Q: What does PBEsol give for an arsenic substitutional on oxygen (next to 1 Sn) in Ruddlesden-Popper Ba₂SnO₄ (1 of 20 replaced)?
A: The energy of substitution is 6.02 eV.

Q: What does rev-vdW-DF2 give for a bismuth substitutional on arsenic in orthorhombic As1 Ca1 N1 Sr2 in Imma (1 of 8 replaced) (remark: doubtful: it includes the strain energy of another functional's geometry)?
A: The energy of substitution is 0.37 eV.

Q: What does PET-OMAD-S (machine-learned potential) give for Au substituting for Cu in Ca4Cu in Pm-3m (1 in 8)?
A: The energy of substitution is -1.52 eV.

Task: estimate the AM05 result for a tantalum substitutional on aluminum in Al1 Sb1 (1 of 27 replaced) (remark: doubtful: it includes the strain energy of another functional's geometry).
Answer: energy of substitution 3.44 eV